{"formula": "a Mo vacancy near the interface of amorphous HfO2 on monolayer MoS2", "case": "3.0 Å into the monolayer MoS2 from interface 1, at a site bonded to 6 S", "xc": "HSE06+D3(BJ)", "remark": "one site in one model; the carrier is trapped on other atoms nearby; this method missed its lab check", "one third of the trace of the 95Mo hyperfine tensor A, atom with the most spin, charge state +1 [MHz]": 32.1}
{"formula": "interstitial oxygen near the interface between amorphous Al2O3 and monolayer MoS2", "case": "0.2 Å into the monolayer MoS2 from interface 1, bonded to 1 S at charge 0, bonded to 1 Al + 1 S at charge -2", "xc": "HSE06+D3(BJ)", "remark": "one site in one model; this method missed its lab check", "one third of the trace of the 95Mo hyperfine tensor A, atom with the most spin, charge state -1 [MHz]": 6.4}